Computed values

[r²SCAN+rVV10] Bi2CdSr2 (Cmc21): density = 6.72 g/cm³, energy above competing phases = -10 meV/atom, cohesive energy = 2.95 eV/atom
[DFT (r2SCAN)] Al5Ti (Cmmm): density = 3.21 g/cm³, energy above competing phases = 79 meV/atom, cohesive energy = 3.99 eV/atom, states at Fermi level = 0.66 per eV per atom